Calculated properties

formula, case, functional, remark, result
3C-SiC, "(H_i–P_Si) defect complex, 3C polytype, charge +1, spin 1/2, about C3v symmetry, nucleus: C with 4 Si at 1.87 to 1.90 Å, 3.56 Å from the atom with the most spin, mean of 3 alike", r²SCAN on HSE06 geometries, this charge is never the stable one; in a test radical the isotropic part was over 25% off the all-electron value, isotropic ¹³C hyperfine coupling a 7.87 MHz; axial ¹³C hyperfine coupling b (A∥ = a + 2b) 0.20 MHz
cubic diamond (C), "Se_C, charge +1, spin 1/2, about Cs symmetry, nucleus: C with 3 C at 1.50 to 1.53 Å and 1 Se at 1.79 Å, 1.79 Å from the atom with the most spin", DD-PBE0 on HSE06 geometries, -, isotropic ¹³C hyperfine coupling a 65.8 MHz; axial ¹³C hyperfine coupling b (A∥ = a + 2b) 11.9 MHz; net spin on the atom (in its Voronoi cell) 0.103 electrons